Formula, Space group, System, Functional, Remark, Result
a free-standing (112) film of 8 cation layers cut from tetragonal (P42/nmc) Hf0.5Zr0.5O2, -, "indexed on a 3.6 × 3.6 × 5.2 Å cell, Hf and Zr in alternate planes, bare", r²SCAN+rVV10, "not checked against measurements; the film left that phase as it relaxed, and what it became depends on the search", mean bond length of surface oxygen with 2 cation neighbours 2.00 Å; average Bader charge on surface O atoms bonded to 2 cations -1.26 e; mean bond length of surface oxygen with 3 cation neighbours 2.11 Å; average Bader charge on surface O atoms bonded to 3 cations -1.31 e
α-quartz SiO2, P3221, "F on O's site next to Zr on Si's site, charge +1, atom: F with 1 Si at 1.59 Å, part of the defect", PBEsol ΔSCF on r²SCAN geometries, "such values missed their lab check, which had only other elements", F 1s core-level shift with respect to F_O in the +1 charge state -3.12 eV
NaCl-type silver monofluoride, -, r2SCAN structure, r²SCAN + spin-orbit coupling, "its Fermi surface is small, so slight doping could change this greatly; it has a gap, or nearly one, in some functional, so may be no metal; the lattice has imaginary phonons at 295 K in one or more functionals", ρ₀λ figure of merit in the constant-mean-free-path approximation 393 ×10⁻¹⁶ Ω m²
Si0.5Ge0.5(001) 2×1 surface with spectator H adatoms away from the reaction site, -, "reaction Cl* + H* → HCl(g) (recombinative desorption) at the two atoms of one dimer (Si-Cl and Si-H), 2.46 nm² cell", HSE06-D3(BJ)//r²SCAN+rVV10, r2SCAN+rVV10 missed its lab check on barriers; no saddle was found; one random arrangement of the alloy, "forward reaction barrier, E_a,fwd 2.96 eV"
"B-doped 4H-SiC (P6₃mc, 3.0×10²¹ cm⁻³, 6.25% of Si sites substituted)", -, "periodic array of neutral dopants, site beside 4 C (hexagonal), at the undoped r2SCAN lattice, site symmetry 3m, no spin-orbit coupling", LAK on r²SCAN geometries, not checked against measurements, computed undoped host band gap 3.008 eV
"Ru (0001), bare", -, "reaction Ru(chd)(CO)3 → Ru(chd)(CO)2* + CO* (Ru(chd)(CO)3 = tricarbonyl(1,3-cyclohexadiene)ruthenium), 1.01 nm² cell", r²SCAN+rVV10, -, d_TS(Ru–C) of the bond cleaved in the reaction 2.95 Å; lower bound on the imaginary frequency of the transition state 25 cm⁻¹; ΔE_ZPE of the transition state with respect to the isolated reactants -0.07 eV
c-indium sesquioxide, -, "F_{O}–Mg_{In} center, charge +1, spin 1/2, on the In site with 6 O at a mean 2.18 Å, about C1 symmetry, nucleus: In with 6 O at 2.14 to 2.19 Å, 2.19 Å from the atom with the most spin", r²SCAN on HSE06 geometries, the isotropic part lacks core polarization, ¹¹⁵In isotropic hyperfine constant -130 MHz; anisotropic ¹¹⁵In hyperfine interaction constant b (A∥ = a + 2b) -3.34 MHz
niobium trialuminide (NbAl3), I4/mmm, "F bound to the Al vacancy, the lowest of the inequivalent Al sites, F next to 1 Al and 2 Nb, including the vacancy's formation, F taken from HF with release of H2, removed Al referred to the pure element", r²SCAN+rVV10 on rescaled r²SCAN geometries, not checked against measurements, energy of solution ΔE_sol (ZPE not included) 3.01 eV; zero-point-corrected dissolution energy (zero-point term from r²SCAN) 2.95 eV
Hf substituting for one Al atom at a depth of 2.3 Å in Al-terminated θ-CuAl2(001), -, -, RPBE on rescaled rev-vdW-DF2 geometries, the same calculation in rev-vdW-DF2 missed its lab check on pure metals, "energy to replace one aluminum atom with hafnium using the elemental solids as reservoirs -0.15 eV; E_seg (vs. equivalent site 4.7 Å deep, negative when this site is preferred) 0.16 eV"
dissociative electron attachment to gas-phase TiClI yielding I⁻ and TiCl, -, -, B2GP-PLYP-D3(BJ)//ωB97X-D3(BJ), not checked against measurements, minimum energy thermochemically required for the reaction at 0 K 0.79 eV
CsCl-type AuSc, -, r2SCAN structure, HSE06 hybrid DFT, the lattice has imaginary phonons at 295 K in one or more functionals, ρ₀λ figure of merit in the constant-mean-free-path approximation 9.27 ×10⁻¹⁶ Ω m²
reaction Al(CH3CH(CH2)CH3)* + H* → Al* + CH3CH(CH3)CH3* on Al-terminated Al3Ti(110), -, -, r²SCAN+rVV10//rev-vdW-DF2, the same calculation in rev-vdW-DF2 missed its lab check, ΔE‡ from the separately adsorbed reactants 1.80 eV
gaseous AlMe2(OAc), -, name: (acetato)dimethylaluminium, ωB97X-D3(BJ), -, Hirshfeld atomic charge of Al 0.55 e; stockholder (Hirshfeld) charge on each methyl ligand -0.19 e; Hirshfeld charge on the acetato ligand -0.16 e
N occupying the oxygen site in amorphous 10:1:1 In-Ga-Zn oxide, -, "at an O site originally bonded to In at 2.09 Å, In at 2.15 Å, In at 2.26 Å, In at 2.42 Å", HSE06 hybrid DFT, "a learned potential made the glass; not checked against measurements, and a related check on crystals missed; a single hole may be bound too weakly; one site in one model; includes a lasting rearrangement of the glass", E_CBM - E(0/1+) 0.13 eV; E(0/1+) - E_VBM 1.90 eV
m-Hf0.5Zr0.5O2 (space group P21/c) with substitutional Al at 6.25% and Si at 3.12% of cation sites plus charge-compensating vacancies at 1.56% of O sites, -, "stress-free, one quasi-random Zr15Hf14Al2SiO63 cell", GGA-PBEsol, not checked against measurements, one third of the trace of the optical dielectric tensor 4.94
bare (110)-oriented molybdenum surface, -, "C atom (bonded to 3 H and C; one of 3 alike) of intact adsorbed GaEt3, coverage 0.89 per nm²", r²SCAN on r²SCAN+rVV10 geometries, "at best metastable, as a reacted form is lower", ground-state partial charge on C from Bader analysis 0.00 e; Bader charge of C with the core hole (hole charge included) -1.11 e; adsorbate Bader electron gain in the core-hole state (overstates charge transfer) 0.50